Formula & Symmetry & System & Method & Remark & Result \\
\hline
bare Rh(111) & - & C atom (in C2H5; bonded to 2 H and C, and to Rh of the surface; one of 2 alike) of the adsorbed product of the step ZnEt* → Zn* + Et* (earlier: ZnEt2 dissociates at its bond to Et), coverage 1.01 per nm² & PBEsol ΔSCF on r²SCAN+rVV10 geometries & not checked against measurements; the product may have lower forms & ΔBE (C 1s, adsorbate-free surface WF added) vs. C bonded to 3 H and C in DEZn gas -2.00 eV \\
a-HfO$_{2}$ with F coverage of 6.7 nm⁻² & - & C atom (bonded to 3 H and C) of intact adsorbed EtSH, 0.84 nm⁻² coverage & r²SCAN ΔSCF on r²SCAN+rVV10 geometries & not checked against measurements; one small patch, and a learned potential made the glass; the surface is metastable, as it has a lower form & binding-energy shift of the C 1s photoelectron peak relative to C attached to 3 H and one C in gaseous ethanethiol -0.29 eV; initial-state part of the C 1s shift (relative to C bonded to 3 H and C in gaseous EtSH) 0.67 eV; final-state (screening) part of the C 1s shift (relative to C bonded to 3 H and C in gaseous EtSH) -0.96 eV \\
bare monoclinic-phase ZrO$_{2}$ (-111) substrate & - & C atom (in C2F3O2; bonded to 2 O and C) of reacted CF3COOH (split into C2F3O2 (on Zr) and H (on O)), 0.75 nm⁻² coverage & r²SCAN ΔSCF on r²SCAN+rVV10 geometries & not checked against measurements; other products may be lower; less sure, as electrons probably drifted into a level that the hole pulls down & C 1s binding energy shift relative to C bonded to 2 O and C in gas-phase CF$_{3}$COOH -2.34 eV; C 1s final-state shift vs. C with 2 O and one C as nearest neighbors in CF$_{3}$COOH vapor -2.11 eV \\
dehydrated amorphous SiO$_{2}$ with strained, exposed Si sites and 1.4 free OH/nm² & - & C atom (bonded to 3 H and C; one of 3 alike) of intact adsorbed (3-aminopropyl)triethoxysilane, 0.69 nm⁻² coverage & PBEsol ΔSCF on r²SCAN+rVV10 geometries & not checked against measurements; one small patch, and a learned potential made the glass; the surface is metastable, as it has a lower form & core-level C 1s binding-energy shift (relative to C bonded to 3 H and C in gaseous APTES) 0.58 eV \\
C & Fd-3m & Be on C's site next to Ge on C's site, charge 0, atom: C with 3 C at 1.51 to 1.53 Å and 1 Ge at 1.84 Å, 1.8 Å from the defect & PBEsol ΔSCF on r²SCAN geometries & such values missed their lab check; one k-point can split like atoms by about 0.3 eV & C 1s core-level shift relative to the perfect crystal -1.19 eV \\
hydroxylated α-Al$_{2}$O$_{3}$(0001) surface with 15.3 bridging OH groups per nm² & - & C atom (in a molecule with no bond to the surface; bonded to 3 H and O; one of 3 alike) of intact adsorbed SiPh(OMe)3, 0.73 nm⁻² coverage & HSE06 ΔSCF on r²SCAN+rVV10 geometries & not checked against measurements & carbon 1s core-level binding-energy shift relative to C bonded to 3 H and O in gaseous C6H5Si(OCH3)3 -0.59 eV \\
(2×1)-reconstructed Ge(100) surface with one Ge–OH and one Ge–H per dimer, all Ge–OH on the same side of the row & - & C atom (in C8H25HfN4; bonded to 3 H and N; C-N 1.48 Å; one of 4 alike) of reacted Hf(NMe2)4 (turned into C8H26HfN4O (with H2O from the slab, on Ge and O)), 0.78 nm⁻² coverage & HSE06 ΔSCF on r²SCAN+rVV10 geometries & not checked against measurements; other products may be lower & core-level C 1s binding-energy shift relative to C bonded to 3 H and N in gaseous Hf(NMe2)4, a mean over 8 such atoms -1.00 eV \\
amorphous InGaZnO$_{4}$ bearing 6.9 OH groups per square nanometer & - & C atom (in C5H14NOSn; bonded to 3 H and N; one of 2 alike) of the adsorbed product of the step O-Sn(iPr)(NMe2)2* + H2O → O-Sn(iPr)(NMe2)(OH)* + HNMe2 (earlier: Sn(iPr)(NMe2)3 binds at O-H and loses NMe2 as HNMe2), 0.86 nm⁻² coverage & HSE06 ΔSCF on r²SCAN+rVV10 geometries & not checked against measurements; one small patch, and a learned potential made the glass; the surface is metastable, as it has a lower form; the product may have lower forms & core-level C 1s binding-energy shift (relative to C bonded to 3 H and N in gaseous Sn(iPr)(NMe2)3) -0.31 eV \\
hydroxylated anatase TiO$_{2}$(001) surface (4.7 terminal OH/nm²) & - & C atom (bonded to 3 H and C) of intact adsorbed BuOH, 0.78 nm⁻² coverage & PBEsol ΔSCF on r²SCAN+rVV10 geometries & not checked against measurements; the real surface's full reconstruction is left out & core-level C 1s binding-energy shift (relative to C bonded to 3 H and C in gaseous BuOH) -0.37 eV \\
gaseous 3-hexyne & - & C atom (bonded to 2 C; one of 2 alike), isolated, in vacuum & all-electron r²SCAN ΔSCF on r²SCAN+rVV10 geometries & - & ΔE$_{B}$(C 1s) relative to C bound to 4 H in CH$_{4}$(g) -1.03 eV \\
4H-SiC & P6$_{3}$mc, No. 186 & Se at the C position ($\mathrm{Se_{C}}$), 4H polytype, charge 0, on the C site with 4 Si at 1.88 to 1.90 Å, atom: C with 4 Si at 1.84 to 1.90 Å, 3.2 Å from the defect & r²SCAN ΔSCF & such values missed their lab check & ΔE$_{B}$(C 1s) relative to the same site in the perfect lattice 0.30 eV; C 1s core-level binding energy shift relative to the average over C sites in the perfect crystal 0.28 eV; initial-state C 1s binding-energy shift with respect to the corresponding site in the pristine crystal 0.34 eV; final-state contribution to the C 1s core-level shift relative to the same site in the perfect crystal -0.04 eV \\
bare β-Si$_{3}$N$_{4}$ (0001) surface & - & C atom (in C6H18N3Si; bonded to 2 H and N, and to Si of the surface) of reacted SiH(NMe2)3 (split into C6H18N3Si (on N and Si) and H (on N)), 0.67 nm⁻² coverage & PBEsol ΔSCF on r²SCAN+rVV10 geometries & not checked against measurements; the surface is metastable, as it has a lower form; other products may be lower & E$_{B}$(C 1s) − E$_{B}$(C 1s, C bonded to 3 H and N in gas-phase SiH(NMe2)3) -0.72 eV \\